First-principles data

According to PBEsol, Cr3Co(001) (space group Cmcm, orthorhombic) (8.0 Å slab) (remark: doubtful) has a work function of 5.0 eV.

According to HSEsol, YGaN2(11-20) (space group P3m1, trigonal) (5.3 Å slab) (remark: doubtful: it includes the strain energy of another functional's geometry) has an E_surf of 1.1 J/m2.

At the HSE06 level, Zr substituting for Nb in Sr2AlNbO6 (space group Fm-3m) (1 in 4) (remark: doubtful: it includes the strain energy of another functional's geometry) shows a substitution energy E_sub of 1.5 eV.

At the r2SCAN level, PdAg2F5(100) (space group C2/c, monoclinic) (10.0 Å slab) (remark: doubtful) shows a work function of 5.7 eV.

According to AM05, a Lu_Ru center (site 1 of 2) in 9R-barium ruthenium trioxide (space group R-3m, rhombohedral) (1 out of 6) has a density of states N(E) averaged over approximately EF ± 0.4 eV of 0.590 states/eV per atom.

According to r2SCAN, LiNbSe3 (space group R-3) has an effective mass of electrons of 0.71 m_e.

According to r2SCAN, GdBiO4 (space group C2/c, monoclinic) has a maximum local spin moment of 6.924 μ_B.

According to PBEsol, a (110) film of NbCu2 (about 10 Å thick ({100} on the underlying cubic axes), with Ru for the outermost Cu) has a work function of 4.8 eV.

According to LC-ωPBE, Ba4BO7 (space group P1, triclinic) (close dopant pair) (remark: doubtful) has a computed largest gap near EF of 6.383 eV.

According to r2SCAN, Hf2WTiO8(100) (space group Cmm2, orthorhombic) (10.0 Å slab) has a work function of 4.5 eV.

According to r2SCAN, Ti2Ta(10-11) (space group P6/mmm, hexagonal) (9.1 Å slab) (remark: doubtful: the cells may differ in a second way, such as a distortion that only some of them made, so their differences needn't come from the stated change) has a minimum interatomic distance of 2.661 Å.

At the EAM (force field) level, Pt3Ni2Al(010) (space group Cmmm, orthorhombic) (11.6 Å slab) shows an E_surf of 2.0 J/m2.

According to r2SCAN, CdPtGe (space group Pnma, orthorhombic) has a mass density of 11.74 g/cm3, a mean NN distance of 2.661 Å, a unit-cell parameter a of 6.773 Å, a b-axis length of 3.876 Å, a cell parameter along the c axis of 8.190 Å and a mean Ge–neighbor distance (4 nearest neighbors) of 2.577 Å.

At the LDA level, a neutral S vacancy in a sheet of Hf3S2SeTe3 (36-atom cell) (remark: doubtful) shows a work function of 4.7 eV.

At the LDA level, a (100)-cut slab of CaCo2Si2 (thickness t ≈ 10 Å) shows a density of states N(E) averaged over approximately EF ± 0.2 eV of 0.662 states/eV per atom.

According to TM, Mg3Zn2 (space group C2/m) has a density of states N(E) averaged over approximately EF ± 0.4 eV of 0.308 states/eV per atom.